Al2Pt3Cu2 in R3m by DFT-PBEsol → average volume per atom 13.9 Å³ per atom
TiCaK₂Se₄ in P-1, chemically ordered, P-1 by DFT-PBEsol → computed energy band gap 0.85 eV
Pd₂RuTiSi₅ in P3m1 by WC → density of states within about 0.2 eV of the Fermi energy 0.401 states/eV per atom
SnInPd₄Mn₂ in R-3m, without spin polarization by vdW-DF-cx (remark: doubtful: it includes the strain energy of another functional's geometry) → total energy relative to the ferromagnetically initialized calculation 1860 meV per Mn atom
AlAuV₄B₂ in P-6m2 by DFT-HSE06 → lowest optical-branch frequency at the BZ center (negative for an imaginary mode) 85.91 1/cm
In₂BiSbTe₆ in Cm by rev-vdW-DF2 → average volume per atom 32.5 Å³ per atom
Au₄B in R-3m by DFT-PBEsol → density of states within about 0.2 eV of the Fermi energy 0.334 states/eV per atom
Ni₃Pd₃Co₄ in P3m1 by EAM (force field) → Hill-averaged shear modulus GH 55.77 GPa, E_VRH 149.9 GPa, single-crystal elastic constant C11 246.8 GPa, single-crystal elastic constant C12 140.6 GPa, single-crystal elastic constant C13 102.4 GPa, single-crystal elastic constant C33 259.3 GPa